* CrScBr6 (P-31c): r²SCAN+U+rVV10 energy above hull 12 meV/atom, density 4.20 g/cm³
* NiRb3O3 (Cmcm): r²SCAN+U formation energy -1.3 eV per atom
* Ca2PtScO6 (P21/c): r2SCAN elastic constant (C44) 84.3 GPa, elastic constant (C55) 64.7 GPa, elastic constant (C66) 87.9 GPa, elastic constant (C15) -3.1 GPa, elastic constant (C25) -1.8 GPa, elastic constant (C35) 4.6 GPa
* ZnGeF6 (P-31c): r2SCAN nearest neighbours (Ge–F) 1.80 Å, nearest neighbours (Zn–F) 2.03 Å
* ReHg2O5 (P-1): r²SCAN+rVV10 energy above hull 6 meV/atom, cohesive energy 4.16 eV/atom, density 7.99 g/cm³, formation energy with spin-orbit coupling -1.176 eV/atom
* CaIr4In2Ge4 (I-42m): r2SCAN electrons per atom (filled shells, Ge 4s) 1.4, band centre from the valence band top (filled shells, Ge 4s) -9.08 eV, electrons per atom (filled shells, Ge 4p) 2.8, band centre from the valence band top (filled shells, Ge 4p) -3.77 eV
* GaRh4As (Pmc2_1): r2SCAN states at the Fermi level 0.80 per eV per atom
* C16H12ClFO3S (P-1): r²SCAN+rVV10 shifted to the HSE06 gap refractive index at long wavelengths 1.80, electronic permittivity 3.23, refractive index at 589 nm 1.85, birefringence at long wavelengths 0.274, birefringence at 589 nm 0.310, Abbe number 20